| Formula | Symmetry | System | Theory | Remark | Highest zone-center phonon [cm-1] |
|---|---|---|---|---|---|
| AgNaSn2Br6 | R3 | on the lattice of AgNaSn2Cl6 | PBEsol | without LO-TO splitting | 219 |
| lanthanum oxyselenide | I4/mmm | (001) in-plane biaxial strain of -1% | r2SCAN | without LO-TO splitting | 460 |
| Au7Cu | Fmmm | - | PBEsol | without LO-TO splitting | 160 |
| Be6S5O | P31m | (0001) in-plane biaxial strain of +1.6% | r²SCAN+D3(BJ) | without LO-TO splitting | 671 |
| TaNb6Ag | Pm-3 | - | PBEsol | without LO-TO splitting | 253 |
| PbZnSe2 | I-42d | - | PBEsol | without LO-TO splitting | 226 |
| iron monoboride | P-6m2 | (11-20) in-plane biaxial strain of +0.75% | PBEsol | without LO-TO splitting | 643 |
| Ba2HfTaO6 | Fm-3m | - | PBEsol | without LO-TO splitting | 783 |
| BaAuO2 | P6_3/mmc | - | r2SCAN | without LO-TO splitting | 695 |
| AgCu2AsTe4 | I-42m | - | PBEsol | without LO-TO splitting | 193 |
| Ti7VC4 | R3m | - | MACE-MPA-0 (machine-learned potential) | without LO-TO splitting | 677 |
| SiSSe | Ima2 | at 2 GPa | HSE06+D3 | without LO-TO splitting | 608 |
| IrAgCu2 | P4/mmm | external pressure of 5 GPa | PET-OMat-S (machine-learned potential) | without LO-TO splitting | 232 |
| Ca3Mg2Cu2P4 | P-3m1 | - | r2SCAN | without LO-TO splitting | 365 |
| Hg5Se2Te3 | R3m | ε_[1-100] = -0.75%, uniaxial | PBEsol | without LO-TO splitting | 165 |
| YHBrI | P6_3mc | external pressure of 3 GPa | LDA | without LO-TO splitting | 1166 |